crystal	case	theory	remark	result
loss of one H atom from adsorbed BH2 to the Mo(110) surface, leaving BH* and H*	-	harmonic transition-state theory on RPBE//rev-vdW-DF2	-	log10 of the forward rate constant in s⁻¹ at 200 °C 9.6; log10 of the forward rate constant in s⁻¹ at 300 °C 10.3; log10 of the forward rate constant in s⁻¹ at 400 °C 10.7; 300 °C reverse rate constant per site at unit coverages, log10(k/s⁻¹) 11.0
loss of one H atom from adsorbed CH2NH to the Ru(10-11) surface, leaving CHNH* and H*	-	harmonic transition-state theory on rev-vdW-DF2	this method missed its lab check on barriers	log10 of the forward rate constant in s⁻¹ at 200 °C 12.6; log10 of the forward rate constant in s⁻¹ at 300 °C 12.7; log10 of the forward rate constant in s⁻¹ at 400 °C 12.8; 300 °C reverse rate constant per site at unit coverages, log10(k/s⁻¹) 7.3; log10 of the reaction probability per incident gas molecule at 300 °C 0.0
breakdown of CHCHC already adsorbed on rhodium (111) into CHC* and CH*	-	harmonic transition-state theory on optB88-vdW//rev-vdW-DF2	the same calculation in rev-vdW-DF2 missed its lab check on barriers	log10 of the forward rate constant in s⁻¹ at 200 °C 1.7; log10 of the forward rate constant in s⁻¹ at 300 °C 3.8; log10 of the forward rate constant in s⁻¹ at 400 °C 5.2; 300 °C reverse rate constant per site at unit coverages, log10(k/s⁻¹) 2.7
IrF6* dissociation to IrF5* + F* on NH/Ir(111) with 3.9 NH species/nm²	1.03 nm² cell	harmonic transition-state theory on r2SCAN+rVV10//rev-vdW-DF2	the same calculation in rev-vdW-DF2 missed its lab check on clean surfaces' barriers; the layer has a lower arrangement that the search missed; the barrier may be far too high, as the path may not begin at the reactant's lowest pose; the search may have missed a lower arrangement of the layer; may be too fast, as any rise to the separated fragments isn't counted	log10 of the forward rate constant in s⁻¹ at 200 °C 7.7; log10 of the forward rate constant in s⁻¹ at 300 °C 8.5; log10 of the forward rate constant in s⁻¹ at 400 °C 9.0; log10 of the reactive sticking probability at 300 °C, assuming no blocking by the layer 0.0
the reaction SiH2* → SiH* + H* on Si/Ti-terminated C54-TiSi2(131) (axes a < b < c)	-	harmonic transition-state theory on rev-vdW-DF2	this method missed its lab check on barriers	log10 of the forward rate constant in s⁻¹ at 200 °C 10.5; log10 of the forward rate constant in s⁻¹ at 300 °C 11.0; log10 of the forward rate constant in s⁻¹ at 400 °C 11.4; 300 °C reverse rate constant per site at unit coverages, log10(k/s⁻¹) 10.8